## the aqueous oxidation of the Si-Si bond of Si(OH)-Si at a corner of a ten-atom cage cut from silicon and capped with H, as on a (111) face (a cluster model of silicon) by H2O2 with F⁻, 3 further explicit waters, etchant at 1 mol/L, its parts already together, multistep oxidation
PBE0-D3(BJ)/SMD//B3LYP-D4 results
remark: this method missed its lab check
free energy of activation ΔG_act (25 °C, max. rise from reactants or any prior minimum): 63.1 kJ mol⁻¹
common logarithm of the transition-state theory (TST) rate per bond per second with 1 molar pre-associated etchant at 25 °C: 1.7